Calculated properties

We ran revPBE on orthorhombic Tl3PS4 (space group Pnma) (remark: it relaxed far from the starting structure) and found that its formation energy is -0.43 eV atom⁻¹.